Calculated properties

SiC [F-43m], in biaxial tension in (110), equal strains in the plane, free along its normal / r²SCAN / initial slope of the equibiaxial stress–strain curve: 590 GPa